According to DD-RSH-CAM, interstitial Na in zinc-blende InAs (F-43m) (remark: a lower state may be missing; this method missed its lab check) has a maximum stable charge state, q_max of 1 e and a q_min (lowest stable charge state) of 0.00 e.

At the ωB97M-V//ωB97X-D3(BJ) level, the electron-induced dipolar dissociation of gaseous RuH2(CO)4 into H⁻ and RuH(CO)4⁺ (remark: not checked against measurements) shows a thermochemical threshold at 0 K of 9.13 eV.

At the RPBE//rev-vdW-DF2 level, CH3N(C)CH2CH2NCH3 adsorbed on the Al/Ni-terminated NiAl(110) surface (remark: the same calculation in rev-vdW-DF2 missed its lab check) shows an E_form (ref. CH4(g), NH3(g), H2(g)) of 8.13 eV.

At the RPBE//rev-vdW-DF2 level, the reaction Ru(tmm)(CO)3* + O* → Ru(tmm)(CO)2* + CO2* on Ru(0001) precovered with 10.1 O per nm² (1.59 nm² cell, tmm: trimethylenemethane) (remark: the barrier may be far too high, as the path may not begin at the reactant's lowest pose; the barrier may be too low, as DFT didn't follow the whole path; DFT didn't follow the whole path) shows an activation barrier with respect to the separately adsorbed reactants of 1.77 eV.